| crystal | system | theory | remark | ¹¹⁵In C_Q [MHz] | electric-field-gradient (EFG) asymmetry η |
|---|---|---|---|---|---|
| amorphous InGaZnO4 | In atom (bonded to 6 O at 2.12 to 2.43 Å), pristine, quenched model 6 | DFT-r2SCAN | such values missed their lab check, which had only other elements; a learned potential made the glass; the sign means little, as η is near 1 | -153 | 0.98 |